Calculations on a (010)-oriented surface of LuBiO4 in C2/c, #15 (16.4 Å slab) with HSEsol+SOC yield a calculated smallest direct gap of 2.418 eV.